Simulation summary

Q: What does DFT-r2SCAN give for a Ta substitutional on Zr in ZrWAlC [P-6m2, #187] (1 of 8 replaced)?
A: The lattice constant a is 3.139 Å, the lattice constant c is 13.88 Å, the mean distance from the doped site to its 3 nearest neighbours is 2.176 Å and the change in volume per atom is -1.130 %.

Q: What does DFT-r2SCAN give for a neutral Cu interstitial in InAs [Imm2] (under +2.25% of biaxial strain in the (110) plane, 32-atom cell, As-rich) (remark: doubtful: it includes the strain energy of another functional's geometry)?
A: The formation energy is 1.17 eV.